At the derived from perturbation theory for the dielectric response (r2SCAN) level, IrI2Cl (P-1, triclinic) shows a nγ − nβ of 0.165.